Relaxed structures from a DFT study of interstitial H in amorphous In-W oxide (In:W = 14:1)

They can include metastable forms and reference structures, such as a clean host or a free molecule. Learned potentials proposed many of the starting structures, and made any amorphous part.

A periodic cell (HIn56O96W4, charge +1), relaxed in r2SCAN:
157
Lattice="12.7012 0 0 0 12.7012 0 0 0 12.7012" pbc="T T T"
O 10.539 2.527 0.024
O 5.654 10.978 0.249
O 1.416 2.66 0.541
O 7.092 3.215 0.47
In 4.201 7.326 0.45
O 7.899 7.484 0.464
O 8.838 10.287 0.633
O 2.159 12.03 0.581
In 6.318 0.223 0.651
O 2.917 8.989 0.938
In 3.116 1.269 0.951
O 0.768 6.322 0.952
In 5.495 4.317 1.303
In 10.516 9.017 1.346
O 0.08 9.243 1.339
In 3.78 10.799 1.306
In 12.158 1.977 1.398
In 11.46 5.495 1.408
In 8.757 2.573 1.48
In 1.982 4.539 1.468
In 0.303 11.42 1.593
O 5.545 8.602 1.777
O 3.886 3.161 1.94
O 3.598 5.916 1.877
O 7.879 0.617 1.989
O 9.566 4.612 2.001
In 8.368 6.378 2.204
O 4.501 12.529 2.244
O 12.562 3.904 2.295
O 10.489 7.227 2.407
In 8.809 11.532 2.357
O 10.817 10.762 2.475
O 6.483 5.561 2.596
In 0.881 7.73 2.587
O 12.53 0.44 2.74
O 10.322 2.09 2.825
O 7.021 10.632 3.057
O 2.464 1.638 3.228
O 1.657 11.091 3.339
O 7.737 8.078 3.396
W 6.173 9.041 3.398
O 7.63 3.099 3.455
O 2.08 4.325 3.681
O 0.116 6.093 3.697
O 2.468 8.007 3.783
W 3.634 2.827 4.027
In 9.526 3.791 4.053
In 3.62 6.361 4.096
O 5.068 1.747 4.177
O 4.57 4.462 4.235
O 4.719 10.166 4.156
In 1.245 0.247 4.347
O 12.495 8.805 4.31
In 4.671 12.236 4.35
In 10.823 0.927 4.431
W 0.265 4.148 4.37
O 8.703 5.766 4.437
In 11.099 6.984 4.526
O 5.25 7.722 4.5
In 11.064 10.322 4.537
O 9.374 11.837 4.473
O 0 2.374 4.598
In 6.645 4.797 4.577
O 11.22 4.61 4.733
In 1.712 9.664 4.841
In 7.308 1.623 4.855
O 12.06 12.15 5.142
O 9.868 8.676 5.242
O 6.98 9.333 5.529
O 6.579 12.509 5.533
O 2.973 12.657 5.513
O 9.368 2.037 5.562
In 8.089 7.48 5.584
O 2.999 2.774 5.743
In 8.141 11.004 5.888
O 6.67 3.203 6.034
O 0.787 4.579 6.059
In 4.984 9.157 6.204
O 6.664 6.08 6.27
O 3.325 6.167 6.317
O 2.911 8.995 6.424
O 10.906 6.558 6.538
O 0.971 10.837 6.583
O 10.854 10.59 6.789
O 0.69 0.693 6.969
H 7.906 4.084 6.982
O 4.617 11.026 7.002
W 12.161 11.863 7.242
In 2.582 4.348 7.277
In 2.768 1.065 7.351
In 10.695 8.466 7.379
O 10.942 0.518 7.635
In 2.055 7.449 7.593
O 8.603 7.739 7.647
O 11.242 3.331 7.685
In 11.924 5.274 7.73
In 5.176 6.251 7.665
O 0.125 8.286 7.697
In 5.999 12.329 7.724
In 9.472 2.144 7.838
In 2.731 10.731 7.831
O 8.238 3.992 7.904
O 7.721 10.924 7.927
O 4.711 1.284 8.021
In 6.118 2.844 8.007
O 4.534 4.239 8.099
O 7.616 1.149 8.294
O 5.513 8.426 8.25
In 12.634 2.058 8.372
O 1.172 5.656 8.405
O 1.925 2.729 8.491
In 8.448 5.86 8.882
In 7.479 8.987 8.948
O 12.563 11.375 8.911
O 3.574 6.49 9.113
O 2.457 9.092 9.117
O 2.624 12.37 9.073
O 10.547 5.695 9.316
O 10.738 9.038 9.431
O 6.334 5.88 9.484
In 0.223 9.298 9.522
O 5.763 12.116 9.821
In 7.821 12.317 10.031
O 9.698 2.365 10.054
In 4.13 8.253 10.065
O 5.728 2.836 10.15
O 12.665 1.281 10.305
In 4.637 4.727 10.288
O 8.483 7.507 10.308
O 9.888 12.077 10.337
In 4.473 0.926 10.361
In 1.461 5.88 10.526
O 12.683 4.235 10.642
O 7.77 10.171 10.679
In 10.694 7.25 10.782
O 0.178 7.511 10.753
O 8.375 4.684 10.881
In 1.417 2.81 11.042
In 10.557 4.129 10.959
In 9.843 10.202 11.063
In 1.221 12.305 11.088
In 7.582 2.776 11.158
O 2.794 4.396 11.201
O 0.852 10.299 11.242
In 10.785 0.936 11.308
O 2.612 1.163 11.268
O 2.779 7.34 11.545
In 7.165 6.381 11.551
O 5.556 8.18 11.581
O 7.77 0.79 11.772
O 10.914 8.857 12.088
O 5.337 5.495 12.246
O 10.686 5.765 12.243
In 1.217 8.566 12.365
O 4.851 1.297 12.464
In 6.987 9.419 12.637
O 12.201 0.043 12.683

A periodic cell (HIn56O96W4, charge +1), relaxed in HSE06:
157
Lattice="12.7012 0 0 0 12.7012 0 0 0 12.7012" pbc="T T T"
O 12.161 0.011 0.021
O 10.534 2.496 0.072
O 5.715 11.004 0.235
In 4.209 7.347 0.432
O 7.859 7.477 0.447
O 7.061 3.17 0.505
In 6.351 0.264 0.574
O 1.42 2.673 0.571
O 8.827 10.274 0.643
O 2.131 12.047 0.642
O 2.986 9.051 0.861
In 3.131 1.28 0.975
O 0.77 6.267 1.017
In 3.837 10.842 1.223
In 5.494 4.361 1.301
In 10.515 9.047 1.31
O 0.094 9.224 1.337
In 12.145 1.964 1.431
In 11.459 5.473 1.437
In 8.754 2.567 1.5
In 2.006 4.543 1.498
In 0.29 11.397 1.679
O 3.653 5.921 1.844
O 5.556 8.634 1.766
O 7.911 0.597 1.908
O 3.899 3.178 1.919
O 9.559 4.614 2.015
In 8.381 6.41 2.183
O 4.491 12.54 2.228
O 10.46 7.263 2.348
In 8.801 11.521 2.348
O 12.516 3.852 2.352
O 10.812 10.749 2.487
O 6.552 5.523 2.606
In 0.731 7.678 2.639
O 12.523 0.442 2.755
O 10.296 2.078 2.874
O 7.05 10.615 3.095
O 2.476 1.663 3.22
O 7.686 8.05 3.41
W 6.153 9.049 3.391
O 1.578 11.081 3.408
O 7.65 3.095 3.514
O 2.061 4.367 3.664
O 12.586 6.029 3.658
O 2.354 7.936 3.78
W 3.634 2.847 4.012
In 9.532 3.807 4.045
In 3.592 6.363 4.089
O 4.73 10.194 4.133
O 5.065 1.789 4.167
O 4.568 4.485 4.195
O 12.434 8.781 4.324
In 4.661 12.257 4.318
In 1.233 0.261 4.363
W 0.228 4.105 4.386
O 8.848 5.843 4.442
In 10.784 0.915 4.471
In 10.937 6.947 4.529
O 5.187 7.75 4.459
O 9.361 11.818 4.471
O 0.095 2.335 4.622
In 6.632 4.789 4.57
In 11.043 10.321 4.555
In 7.31 1.658 4.944
O 11.217 4.42 4.905
In 1.651 9.618 4.852
O 12.037 12.163 5.157
O 9.835 8.688 5.267
O 2.991 0.015 5.472
O 6.938 9.317 5.518
O 6.556 12.535 5.511
O 9.359 2.01 5.612
In 8.062 7.499 5.592
O 3.019 2.819 5.716
In 8.062 11.004 5.821
O 0.831 4.617 6.013
O 6.681 3.252 6.071
O 6.64 6.099 6.203
In 4.949 9.152 6.181
O 3.344 6.179 6.326
O 2.893 8.988 6.404
O 10.963 6.567 6.553
O 1.003 10.86 6.567
O 10.926 10.56 6.793
O 0.71 0.677 6.988
H 7.92 4.072 7.007
O 4.619 11.015 6.972
In 2.805 1.092 7.305
In 2.591 4.366 7.273
W 12.187 11.86 7.251
In 10.732 8.458 7.376
In 2.072 7.45 7.6
O 8.611 7.72 7.645
O 10.97 0.495 7.657
In 11.933 5.248 7.726
In 5.192 6.245 7.654
O 0.165 8.302 7.718
In 5.986 12.317 7.709
O 11.292 3.303 7.761
In 2.741 10.749 7.815
In 9.507 2.143 7.869
O 8.277 4.002 7.917
O 7.704 10.916 7.865
O 4.761 1.302 7.952
In 6.133 2.849 8.037
O 4.546 4.25 8.094
O 5.522 8.411 8.221
O 7.646 1.155 8.29
In 12.681 2.016 8.413
O 1.945 2.73 8.442
O 1.172 5.657 8.403
In 8.477 5.864 8.897
In 7.476 8.987 8.903
O 12.597 11.36 8.902
O 2.764 12.426 8.984
O 3.586 6.501 9.101
O 2.496 9.117 9.105
O 10.57 5.696 9.331
O 10.772 9.016 9.418
O 6.353 5.872 9.461
In 0.255 9.299 9.532
O 5.777 12.128 9.793
In 7.822 12.345 10.002
O 9.716 2.386 10.082
In 4.134 8.248 10.053
O 5.714 2.835 10.151
In 4.388 0.852 10.299
In 4.641 4.723 10.272
O 8.497 7.511 10.299
O 12.642 1.287 10.358
O 9.871 12.087 10.363
In 1.459 5.88 10.523
O 7.777 10.171 10.628
O 12.7 4.238 10.679
In 10.725 7.242 10.799
O 0.202 7.525 10.784
O 8.376 4.691 10.905
In 10.573 4.135 10.958
In 9.839 10.182 10.978
In 1.416 2.817 11.093
In 7.547 2.812 11.177
O 2.795 4.392 11.152
O 0.894 10.306 11.236
In 10.753 0.946 11.331
O 2.55 1.131 11.256
In 1.119 12.327 11.295
In 7.162 6.396 11.521
O 2.781 7.335 11.544
O 5.551 8.196 11.562
O 7.769 0.827 11.718
O 10.89 8.881 12.059
O 5.358 5.492 12.22
O 10.72 5.749 12.255
O 4.795 1.204 12.408
In 1.262 8.596 12.378
In 7.006 9.423 12.603

A periodic cell (In56O96W4), relaxed in r2SCAN:
156
Lattice="12.7012 0 0 0 12.7012 0 0 0 12.7012" pbc="T T T"
O 10.549 2.527 0.036
O 5.67 10.991 0.238
O 1.414 2.657 0.527
O 7.086 3.147 0.456
In 4.194 7.32 0.455
O 7.892 7.486 0.474
In 6.352 0.243 0.6
O 8.843 10.282 0.628
O 2.159 12.03 0.556
O 0.761 6.34 0.938
O 2.906 8.996 0.929
In 3.116 1.268 0.952
In 5.529 4.276 1.307
In 10.52 9.012 1.35
O 0.079 9.252 1.335
In 3.792 10.801 1.271
In 12.164 1.981 1.401
In 11.455 5.506 1.418
In 8.77 2.581 1.481
In 1.98 4.543 1.458
In 0.31 11.428 1.586
O 5.534 8.617 1.772
O 3.867 3.18 1.917
O 3.546 5.956 1.898
O 7.902 0.608 1.954
O 9.558 4.62 2.003
In 8.346 6.372 2.222
O 4.474 12.521 2.23
O 12.569 3.917 2.279
O 10.479 7.228 2.417
In 8.804 11.523 2.36
O 10.807 10.756 2.482
O 6.471 5.535 2.617
In 0.913 7.74 2.569
O 12.527 0.441 2.739
O 10.331 2.104 2.831
O 7.013 10.639 3.055
O 2.438 1.653 3.214
O 1.645 11.104 3.344
O 7.633 3.082 3.435
O 7.726 8.082 3.394
W 6.162 9.047 3.399
O 2.066 4.32 3.674
O 0.142 6.111 3.689
O 2.469 8.032 3.797
W 3.626 2.832 4.017
O 5.041 1.732 4.104
In 9.506 3.795 4.075
In 3.614 6.371 4.1
O 4.549 4.465 4.21
O 4.719 10.178 4.167
O 12.49 8.819 4.3
In 4.655 12.242 4.332
In 1.237 0.26 4.353
In 10.806 0.937 4.437
W 0.263 4.159 4.364
O 8.669 5.757 4.444
In 11.126 7.005 4.521
O 5.228 7.745 4.483
In 11.053 10.328 4.545
O 9.361 11.84 4.479
O 12.686 2.387 4.594
In 6.635 4.763 4.629
O 11.215 4.644 4.686
In 7.294 1.615 4.846
In 1.7 9.679 4.849
O 12.046 12.163 5.142
O 9.864 8.672 5.24
O 6.978 9.331 5.526
O 6.561 12.5 5.518
O 2.971 12.671 5.517
O 9.351 2.053 5.55
In 8.081 7.468 5.588
O 3.001 2.775 5.737
In 8.123 11.012 5.9
O 6.487 3.125 5.954
O 0.78 4.581 6.053
O 6.59 6.129 6.242
In 4.988 9.171 6.215
O 3.307 6.169 6.308
O 2.913 9.004 6.428
O 10.931 6.565 6.525
O 0.96 10.848 6.574
O 10.846 10.595 6.788
O 0.691 0.701 6.967
O 4.615 11.04 7.016
W 12.142 11.887 7.24
In 2.583 4.352 7.275
In 2.782 1.086 7.361
In 10.681 8.462 7.378
O 10.931 0.539 7.626
In 2.052 7.458 7.596
O 8.607 7.699 7.641
O 11.24 3.339 7.65
In 11.92 5.277 7.735
In 5.162 6.257 7.686
O 0.121 8.299 7.691
In 5.985 12.371 7.72
In 9.41 2.249 7.832
In 2.717 10.745 7.82
O 7.707 10.894 7.931
O 4.726 1.345 8.04
In 6.2 2.933 7.986
O 8.113 3.882 8.103
O 4.521 4.255 8.123
O 7.637 1.078 8.274
O 5.511 8.428 8.257
In 12.609 2.059 8.368
O 1.165 5.66 8.397
O 1.904 2.74 8.487
In 8.421 5.75 8.873
In 7.494 8.948 8.946
O 12.553 11.386 8.904
O 3.539 6.524 9.098
O 2.449 9.118 9.124
O 2.606 12.378 9.062
O 10.544 5.675 9.317
O 10.726 9.04 9.428
O 6.295 5.899 9.532
In 0.211 9.31 9.513
O 5.759 12.119 9.819
In 7.838 12.296 9.977
O 9.735 2.363 10.079
In 4.124 8.267 10.065
O 5.736 2.846 10.167
O 12.673 1.278 10.301
In 4.643 4.713 10.308
O 8.479 7.462 10.282
O 9.904 12.062 10.338
In 4.512 0.97 10.351
In 1.461 5.887 10.515
O 12.691 4.235 10.635
O 0.171 7.516 10.733
O 7.777 10.148 10.674
In 10.673 7.243 10.761
In 1.425 2.81 11.028
In 10.568 4.13 10.981
O 8.392 4.697 10.976
In 7.618 2.775 11.114
In 9.843 10.2 11.082
In 1.245 12.309 11.06
O 2.632 1.173 11.247
O 2.792 4.407 11.205
O 0.831 10.308 11.24
In 10.791 0.928 11.312
O 2.773 7.344 11.543
In 7.16 6.382 11.559
O 5.541 8.187 11.589
O 7.779 0.779 11.718
O 10.907 8.835 12.089
O 10.719 5.777 12.243
O 5.332 5.496 12.283
In 1.201 8.564 12.352
O 4.848 1.3 12.469
In 6.987 9.418 12.634
O 12.202 0.044 12.686

A periodic cell (HIn56O96W4, charge -1), relaxed in r2SCAN:
157
Lattice="12.7012 0 0 0 12.7012 0 0 0 12.7012" pbc="T T T"
O 5.734 11.095 0.235
In 4.244 7.337 0.408
O 7.932 7.573 0.433
O 1.448 2.638 0.475
O 2.227 11.979 0.51
O 7.119 3.074 0.622
O 8.857 10.506 0.626
In 6.295 0.37 0.816
In 3.078 1.236 0.944
O 2.977 9.006 0.857
O 0.799 6.247 0.985
In 5.497 4.29 1.234
In 3.869 10.796 1.241
In 12.194 1.836 1.311
In 10.44 9.135 1.268
O 0.084 9.199 1.267
In 11.47 5.448 1.392
In 2.015 4.498 1.457
In 0.391 11.343 1.541
O 9.565 4.722 1.737
O 5.563 8.685 1.699
In 8.838 2.785 1.796
O 3.656 5.912 1.827
O 3.862 3.18 1.897
O 12.522 3.759 2.243
In 8.401 6.388 2.174
O 4.494 12.534 2.246
O 10.498 7.328 2.273
In 8.97 11.872 2.315
O 7.582 0.751 2.438
O 10.877 10.82 2.435
O 10.221 1.317 2.469
O 0.084 0.387 2.61
O 6.535 5.488 2.558
In 0.671 7.65 2.594
O 7.144 10.639 2.954
O 2.517 1.572 3.188
O 7.699 8.059 3.339
W 6.219 9.139 3.323
O 1.681 11.023 3.344
O 2.001 4.231 3.628
O 12.493 5.936 3.599
O 8.041 3.293 3.722
O 2.283 7.874 3.771
W 3.57 2.838 3.986
In 3.646 6.402 4.018
O 5.079 1.831 4.113
O 4.758 10.219 4.08
O 4.51 4.487 4.198
In 1.251 0.194 4.347
W 0.077 4.019 4.266
O 12.393 8.783 4.256
O 8.915 5.969 4.395
In 10.872 7.018 4.409
O 5.21 7.765 4.412
In 4.676 12.28 4.352
In 10.805 1.075 4.452
O 0.061 2.199 4.535
O 11.006 4.057 4.533
In 6.559 4.726 4.507
In 11.028 10.382 4.497
O 9.367 11.857 4.472
In 7.33 1.542 4.633
In 1.626 9.587 4.805
O 12.015 12.211 5.111
O 9.801 8.761 5.238
O 6.947 9.354 5.426
In 9.168 4.012 5.483
In 8.015 7.507 5.547
O 6.554 12.506 5.518
O 2.991 12.674 5.521
O 9.324 1.848 5.736
O 2.976 2.757 5.713
In 8.131 11.002 5.849
O 0.658 4.508 5.936
O 6.782 3.133 5.957
O 6.604 6.053 6.129
In 4.972 9.134 6.127
O 3.317 6.148 6.262
O 2.901 8.976 6.341
O 11.118 6.578 6.404
O 0.968 10.852 6.495
O 10.883 10.59 6.763
H 9.23 5.014 6.906
O 0.694 0.691 6.969
O 4.627 10.983 6.984
In 2.549 4.337 7.176
W 12.163 11.873 7.219
In 10.724 8.434 7.286
In 2.793 1.06 7.371
In 2.063 7.43 7.527
O 11.162 3.271 7.632
In 5.18 6.193 7.611
O 8.64 7.641 7.573
O 0.171 8.333 7.628
O 10.959 0.487 7.715
In 11.895 5.212 7.681
In 2.715 10.707 7.743
In 6.017 12.255 7.76
O 7.686 10.772 7.853
O 4.756 1.263 8.033
In 9.386 2.015 8.041
In 6.18 2.83 7.964
O 4.532 4.193 8.037
O 5.529 8.347 8.159
O 1.159 5.641 8.298
O 7.611 0.896 8.418
In 12.62 2.078 8.352
O 1.923 2.737 8.433
O 8.037 3.612 8.457
In 8.448 5.623 8.829
In 7.519 8.878 8.883
O 12.587 11.328 8.873
O 2.506 9.061 9.047
O 2.583 12.314 9.01
O 3.562 6.452 9.069
O 10.558 5.631 9.28
O 10.77 8.997 9.345
O 6.335 5.866 9.454
In 0.269 9.265 9.474
O 5.693 12.027 9.868
In 4.164 8.213 10.008
O 9.744 2.315 10.169
O 5.74 2.811 10.21
In 4.674 4.689 10.244
O 8.516 7.412 10.199
In 7.735 12.273 10.193
O 0.008 1.244 10.258
O 9.843 12.113 10.33
In 4.567 0.96 10.416
In 1.493 5.848 10.427
O 0.031 4.171 10.462
O 7.812 10.102 10.634
In 10.701 7.226 10.704
O 0.217 7.488 10.697
In 9.906 10.209 10.911
In 1.459 2.778 10.992
In 10.624 4.1 11.009
In 1.278 12.257 10.972
O 2.822 4.379 11.147
O 8.431 4.705 11.069
O 2.651 1.126 11.191
In 7.633 2.792 11.224
O 0.901 10.252 11.193
In 10.852 0.904 11.319
In 7.204 6.428 11.524
O 2.811 7.301 11.505
O 5.588 8.212 11.535
O 7.733 0.783 11.895
O 10.852 8.852 12.019
O 5.389 5.497 12.209
O 10.931 5.785 12.152
In 1.265 8.526 12.336
O 4.83 1.355 12.518
In 7.034 9.507 12.634
O 12.261 12.639 12.597
O 10.717 2.569 12.678

A periodic cell (HIn56O96W4, charge -1), relaxed in HSE06:
157
Lattice="12.7012 0 0 0 12.7012 0 0 0 12.7012" pbc="T T T"
O 5.793 11.1 0.235
In 4.23 7.344 0.397
O 7.863 7.526 0.441
O 1.474 2.658 0.483
O 2.277 11.996 0.496
O 7.122 3.082 0.663
O 8.803 10.423 0.696
In 6.313 0.382 0.832
O 3.002 9.041 0.797
In 3.08 1.251 0.962
O 0.784 6.258 1.003
O 0.1 9.229 1.242
In 3.92 10.813 1.16
In 12.192 1.88 1.346
In 5.496 4.315 1.252
In 10.471 9.153 1.257
In 11.454 5.458 1.386
In 2.003 4.518 1.476
In 0.442 11.364 1.504
O 9.553 4.735 1.736
O 5.528 8.71 1.727
O 3.649 5.933 1.815
In 8.809 2.813 1.871
O 3.867 3.205 1.899
O 12.54 3.801 2.235
In 8.391 6.393 2.188
O 4.516 12.507 2.245
O 10.511 7.344 2.256
O 7.635 0.723 2.434
In 8.856 11.729 2.381
O 10.292 1.495 2.522
O 10.819 10.818 2.456
O 0.124 0.392 2.556
O 6.554 5.454 2.592
In 0.637 7.663 2.586
O 7.082 10.623 3.062
O 2.527 1.586 3.178
O 7.65 8.047 3.347
W 6.165 9.098 3.36
O 1.649 11.031 3.354
O 2 4.241 3.623
O 12.491 5.946 3.614
O 2.257 7.873 3.746
O 8.016 3.294 3.779
W 3.581 2.84 3.972
In 3.606 6.401 4.018
O 5.082 1.845 4.078
O 4.49 4.503 4.178
O 12.386 8.799 4.24
O 4.743 10.21 4.151
In 1.239 0.199 4.328
W 0.085 4.027 4.264
In 4.662 12.272 4.335
O 8.944 5.992 4.387
In 10.881 7.027 4.408
O 5.161 7.767 4.414
In 10.781 1.095 4.469
O 0.074 2.215 4.505
O 11.023 4.058 4.533
In 6.52 4.707 4.543
In 11.018 10.389 4.502
O 9.333 11.841 4.502
In 7.315 1.551 4.696
In 1.622 9.585 4.791
O 11.993 12.238 5.092
O 9.808 8.748 5.238
O 2.994 0.006 5.497
In 9.192 4.032 5.462
O 6.925 9.299 5.459
O 6.516 12.515 5.526
In 8.036 7.491 5.563
O 3.005 2.776 5.688
O 9.312 1.869 5.753
In 8.046 10.989 5.82
O 0.665 4.502 5.921
O 6.702 3.115 5.973
O 6.593 6.064 6.118
In 4.955 9.15 6.16
O 3.314 6.142 6.265
O 2.888 8.97 6.329
O 11.136 6.577 6.405
O 0.971 10.865 6.465
O 10.924 10.57 6.739
H 9.239 5.01 6.885
O 0.694 0.676 6.958
O 4.609 10.978 7.045
In 2.563 4.334 7.168
W 12.165 11.872 7.205
In 10.741 8.427 7.271
In 2.805 1.04 7.369
In 2.069 7.422 7.52
In 5.189 6.186 7.615
O 8.652 7.634 7.581
O 0.187 8.329 7.627
O 10.961 0.472 7.693
O 11.183 3.266 7.66
In 11.895 5.209 7.68
In 2.684 10.691 7.739
O 7.654 10.758 7.828
In 6.004 12.253 7.801
In 6.18 2.826 7.985
O 4.544 4.198 8.047
O 4.756 1.262 8.064
In 9.391 2.02 8.058
O 5.533 8.332 8.165
In 12.649 2.07 8.326
O 1.158 5.638 8.287
O 7.622 0.886 8.434
O 1.933 2.728 8.371
O 8.045 3.623 8.411
O 12.561 11.304 8.843
In 8.455 5.606 8.864
In 7.518 8.868 8.865
O 2.518 9.044 9.031
O 2.542 12.296 8.981
O 3.57 6.455 9.053
O 10.562 5.625 9.284
O 10.788 8.967 9.327
O 6.337 5.859 9.46
In 0.281 9.249 9.464
O 5.703 12.059 9.902
In 4.158 8.199 10.002
O 0.039 1.253 10.227
O 9.757 2.307 10.174
O 5.76 2.826 10.233
In 4.678 4.69 10.241
O 8.512 7.402 10.204
In 7.74 12.289 10.219
In 1.489 5.846 10.411
O 9.831 12.113 10.395
In 4.599 0.993 10.452
O 0.054 4.175 10.47
O 7.821 10.098 10.612
In 10.708 7.21 10.712
O 0.22 7.489 10.704
In 9.911 10.184 10.829
In 1.46 2.781 11.017
In 10.654 4.08 10.996
In 1.302 12.264 10.953
O 2.822 4.377 11.088
O 8.431 4.69 11.063
O 0.951 10.25 11.148
O 2.667 1.14 11.153
In 10.915 0.898 11.3
In 7.635 2.8 11.274
In 7.2 6.407 11.52
O 2.803 7.29 11.497
O 5.562 8.218 11.536
O 7.701 0.804 11.897
O 10.805 8.857 12.001
O 10.93 5.761 12.142
O 5.391 5.487 12.211
In 1.286 8.548 12.316
O 12.321 12.597 12.538
O 4.827 1.338 12.55
O 10.823 2.556 12.621
In 7.04 9.476 12.617

A periodic cell (HIn56O96W4, charge +1), relaxed in r2SCAN:
157
Lattice="12.7012 0 0 0 12.7012 0 0 0 12.7012" pbc="T T T"
O 5.715 11.1 0.235
O 1.443 2.631 0.431
In 4.242 7.376 0.395
O 7.939 7.608 0.378
O 2.216 11.975 0.503
O 7.085 3.144 0.719
O 8.854 10.542 0.658
In 6.263 0.347 0.9
In 3.039 1.233 0.944
O 2.958 9.005 0.878
O 0.785 6.232 0.971
In 3.848 10.798 1.244
In 12.18 1.859 1.26
In 5.445 4.377 1.268
O 0.075 9.203 1.265
In 10.443 9.171 1.263
In 2.011 4.486 1.418
In 11.46 5.419 1.398
In 0.366 11.368 1.524
O 5.577 8.686 1.719
O 9.544 4.724 1.771
O 3.684 5.904 1.794
O 3.862 3.179 1.903
In 8.751 2.826 1.967
In 8.419 6.448 2.093
O 12.586 3.767 2.211
O 10.469 7.343 2.269
In 9.001 11.924 2.317
O 4.5 12.51 2.276
O 10.901 10.85 2.437
O 7.583 0.785 2.489
O 10.22 1.368 2.465
O 6.563 5.586 2.506
O 0.102 0.436 2.573
In 0.673 7.632 2.57
O 7.147 10.653 2.938
O 2.579 1.559 3.206
W 6.243 9.163 3.327
O 1.665 11.035 3.324
O 7.727 8.059 3.368
O 2.033 4.246 3.618
O 12.451 5.919 3.601
O 2.276 7.822 3.771
O 7.96 3.314 3.869
W 3.648 2.832 3.971
In 3.696 6.394 4.001
O 5.128 1.801 4.145
O 4.775 10.204 4.103
W 0.162 4.01 4.248
O 4.611 4.481 4.161
O 12.379 8.763 4.249
In 1.25 0.204 4.325
O 11.034 3.861 4.369
In 6.686 4.845 4.447
In 10.874 7.019 4.403
In 4.668 12.274 4.382
In 10.839 1.191 4.454
O 8.878 5.901 4.498
O 5.263 7.746 4.458
In 11.024 10.396 4.492
O 9.353 11.874 4.471
O 0.193 2.203 4.579
In 7.372 1.536 4.704
In 1.622 9.578 4.75
O 11.988 12.243 5.092
O 9.846 8.686 5.259
O 6.975 9.407 5.449
In 7.978 7.539 5.542
O 6.546 12.531 5.592
O 2.961 12.617 5.553
O 3.023 2.761 5.691
In 9.604 4.282 5.743
O 9.334 1.938 5.752
O 0.647 4.596 5.906
In 8.159 11.054 5.898
O 6.57 3.064 6.137
In 4.976 9.13 6.129
O 6.658 6.005 6.17
O 3.362 6.121 6.258
O 2.88 8.968 6.295
O 10.775 6.205 6.394
H 7.361 3.525 6.538
O 0.86 10.753 6.499
O 10.769 10.603 6.736
O 0.658 0.633 6.976
O 4.608 10.953 7.023
In 2.571 4.301 7.144
W 12.096 11.848 7.199
In 10.639 8.364 7.277
In 2.723 1.009 7.396
O 11.188 3.386 7.503
O 8.482 4.043 7.534
In 2.071 7.401 7.453
In 5.197 6.166 7.613
O 8.59 7.685 7.58
O 0.019 8.033 7.609
O 10.932 0.515 7.692
In 2.661 10.682 7.693
In 12.007 5.322 7.81
In 5.983 12.245 7.789
O 7.693 10.874 7.908
In 9.399 2.052 7.97
In 6.014 2.722 8.147
O 4.501 4.165 8.092
O 4.641 1.175 8.152
O 5.532 8.354 8.167
In 12.573 2.103 8.266
O 1.279 5.629 8.32
O 7.521 1.133 8.442
O 1.881 2.726 8.384
In 8.463 5.733 8.819
O 12.472 11.261 8.848
In 7.488 8.948 8.912
O 2.425 8.98 8.956
O 2.491 12.233 9.007
O 3.646 6.432 9.118
O 10.552 5.7 9.291
O 10.746 8.985 9.317
O 6.388 5.769 9.388
In 0.235 9.198 9.408
O 5.721 12.04 9.896
In 4.134 8.245 9.988
O 9.69 2.388 10.06
O 12.69 1.271 10.176
O 8.49 7.458 10.202
In 7.728 12.33 10.244
O 5.763 2.836 10.271
In 4.639 4.732 10.273
O 9.814 12.18 10.273
O 0.013 4.206 10.37
In 4.545 0.917 10.494
In 1.506 5.873 10.464
O 0.189 7.479 10.703
O 7.84 10.151 10.651
In 10.677 7.264 10.757
In 1.426 2.783 10.942
O 8.388 4.679 10.938
In 9.948 10.273 10.851
In 1.238 12.247 10.931
In 10.619 4.131 10.968
O 0.907 10.229 11.108
In 10.857 0.955 11.239
O 2.616 1.12 11.162
O 2.793 4.38 11.191
In 7.606 2.808 11.4
In 7.183 6.446 11.493
O 2.799 7.345 11.494
O 5.582 8.24 11.505
O 7.73 0.799 11.973
O 10.855 8.926 12.004
O 5.389 5.523 12.186
O 10.85 5.789 12.176
In 1.25 8.57 12.321
O 12.247 12.633 12.529
O 4.819 1.338 12.553
O 10.783 2.603 12.565
In 7.048 9.543 12.625
